Calculated properties

* NaAgS [Cmme, No. 67]: DFT-PBEsol static k value 6.5